Computed values

[r2SCAN molecular dynamics] α-quartz SiO2(0001) with 9.7 geminal silanols per nm² after substituting Cl for 6.3 OH per nm², one impact of a neutral 50 eV Ar atom, normal impact, in-plane distance from the aim point 1.52 Å for Cl (height 0.7 Å) and 1.33 Å for O (depth 2.2 Å), sample at 0 K, depths referenced to the topmost host atom, negative outward (remark: the total energy wasn't well conserved; one trajectory, not a mean): total kinetic energy of the slab atoms after 27 fs = 5.87 eV, total kinetic energy of the slab atoms after 31.9 fs = 7.28 eV, total kinetic energy of the slab atoms after 41.8 fs = 12.15 eV, total kinetic energy of the slab atoms after 49.9 fs = 18.10 eV, total kinetic energy of the slab atoms after 104.9 fs = 18.81 eV, total kinetic energy of the slab atoms after 278.9 fs = 14.51 eV
[r2SCAN molecular dynamics] rearranged amorphous Al2O3 with F, one impact of a neutral 35 eV Ar atom, 0° incidence, targeted 0.1 Å from the highest atom, which is F, passing 0.07 Å from F 1.3 Å over the top and 0.98 Å from Al level with the top, 0 K slab, z positive into the surface from the host's highest atom (remark: one trajectory, not a mean; a learned potential made the glass): total kinetic energy of the slab atoms after 51.5 fs = 21.27 eV, total kinetic energy of the slab atoms after 75.9 fs = 13.30 eV, total kinetic energy of the slab atoms after 149.3 fs = 10.68 eV, total kinetic energy of the slab atoms after 175.1 fs = 11.97 eV, total kinetic energy of the slab atoms after 199.8 fs = 11.69 eV, total kinetic energy of the slab atoms after 251.7 fs = 12.25 eV
[r2SCAN molecular dynamics] bare Si0.5Ge0.5(100), with buckled dimers (p(2×2)), one impact of a neutral 50 eV Ar atom, incident at 75° from the normal, on a line that passes 1.37 Å from Ge 1.4 Å below the top and 1.78 Å from Si 0.9 Å below the top, slab at 0 K, depths below the host's highest atom, negative above it (remark: one trajectory, not a mean): total kinetic energy of the slab atoms after 25.9 fs = 0.00 eV, total kinetic energy of the slab atoms after 30.1 fs = 0.00 eV, total kinetic energy of the slab atoms after 72 fs = 0.02 eV, total kinetic energy of the slab atoms after 99.5 fs = 0.98 eV, total kinetic energy of the slab atoms after 111 fs = 1.64 eV, total kinetic energy of the slab atoms after 158.6 fs = 1.21 eV
[r2SCAN molecular dynamics] free sheet of graphene, one impact of a neutral 25 eV F atom, incident along the normal, aimed at a point 0.1 Å from the highest C atom, on a line that passes 0.10 Å from C at the top and 1.36 Å from C at the top, slab at 0 K, depths below the host's highest atom, negative above it (remark: one trajectory, not a mean): total kinetic energy of the slab atoms after 0.6 fs = 0.00 eV, total kinetic energy of the slab atoms after 4.4 fs = 0.00 eV, total kinetic energy of the slab atoms after 8.2 fs = 0.04 eV, total kinetic energy of the slab atoms after 12.7 fs = 1.07 eV, total kinetic energy of the slab atoms after 13.9 fs = 5.20 eV, total kinetic energy of the slab atoms after 34.8 fs = 8.63 eV
[r2SCAN molecular dynamics] bare (100) face of Si with tilted dimers in p(2×2) periodicity, one impact of a neutral 50 eV Ar atom, straight down the normal, aimed 1.31 Å off the Si atom sitting 0.7 Å below the top and 0.90 Å off the Si atom sitting 1.4 Å below the top, slab at 0 K, depth measured downward from the host's highest atom, negative above (remark: one trajectory, not a mean): total kinetic energy of the slab atoms after 24.4 fs = 14.34 eV, total kinetic energy of the slab atoms after 33.5 fs = 36.45 eV, total kinetic energy of the slab atoms after 91.1 fs = 17.55 eV, total kinetic energy of the slab atoms after 193.7 fs = 12.49 eV, total kinetic energy of the slab atoms after 244.7 fs = 11.38 eV, total kinetic energy of the slab atoms after 307.7 fs = 10.31 eV
[r2SCAN molecular dynamics] monoclinic HfO2(001), aminated, with areal densities of 3.8 nm⁻² bridging NH2 and 3.8 nm⁻² bridging OH, one impact of a neutral 25 eV Ar atom, θ = 0°, aim point 0.1 Å from the topmost Hf atom, impact parameters 1.90 Å to H at 1.2 Å above the top and 1.82 Å to N at 0.4 Å above the top, T = 0 K, depth positive below the host's topmost atom and negative above (remark: one trajectory, not a mean): total kinetic energy of the slab atoms after 1.2 fs = 0.00 eV, total kinetic energy of the slab atoms after 7.1 fs = 0.00 eV, total kinetic energy of the slab atoms after 13 fs = 0.02 eV, total kinetic energy of the slab atoms after 19 fs = 0.20 eV, total kinetic energy of the slab atoms after 25.1 fs = 0.92 eV, total kinetic energy of the slab atoms after 32 fs = 3.78 eV
[r2SCAN molecular dynamics] pristine Pt(111), one impact of a neutral 4 eV Xe atom, target at 0 K, bombarded at 45° to the normal, line of incidence 0.89 and 1.11 Å from two Pt atoms in the top surface plane, depth zero at the highest host atom, negative on the vacuum side (remark: one trajectory, not a mean): total kinetic energy of the slab atoms after 148.4 fs = 0.43 eV, total kinetic energy of the slab atoms after 178.4 fs = 1.08 eV, total kinetic energy of the slab atoms after 214.4 fs = 0.62 eV, total kinetic energy of the slab atoms after 250.4 fs = 0.61 eV, total kinetic energy of the slab atoms after 322.4 fs = 0.88 eV, total kinetic energy of the slab atoms after 358.4 fs = 0.94 eV
[r2SCAN molecular dynamics] two-dimensional WS2 monolayer, one impact of a neutral 15 eV Ar atom, normal incidence, on a line 0.49 Å from S at the top and 1.42 Å from W 1.6 Å below the top, slab at 0 K, depth measured down from the highest host atom, negative above it (remark: one trajectory, not a mean): total kinetic energy of the slab atoms after 69 fs = 6.57 eV, total kinetic energy of the slab atoms after 83.9 fs = 3.96 eV, total kinetic energy of the slab atoms after 96.5 fs = 2.79 eV, total kinetic energy of the slab atoms after 108.7 fs = 2.86 eV, total kinetic energy of the slab atoms after 120.9 fs = 3.43 eV, total kinetic energy of the slab atoms after 162.6 fs = 6.27 eV